Computed values

compound & symmetry & system & functional & remark & maximum PF/τ at 300 K [×10¹⁰ W/(m K² s)] & maximum PF/τ at 600 K [×10¹⁰ W/(m K² s)] & maximum PF/τ at 900 K [×10¹⁰ W/(m K² s)] \\
\hline
NaYGeO4 & Pnma & holes & HSE06 + spin-orbit coupling & - & 11 & 19 & 21 \\
orthorhombic Cu$_{2}$S$_{4}$SnZn & Pmn2$_{1}$ & electrons as charge carriers & r2SCAN + spin-orbit coupling & The undoped crystal's own electrons and holes change the coefficient by 10 μV/K or more up to 10¹⁸ per cm³ at 600 K and up to 10¹⁹ at 900 K, and the second set's often at heavier doping and lower temperature too. Those values hang on the gap, and on giving electrons and holes the same relaxation time. r2SCAN usually makes a gap too narrow. HSE06 gives these bands a gap of 1.22 eV & 1.3 & 8.0 & 17 \\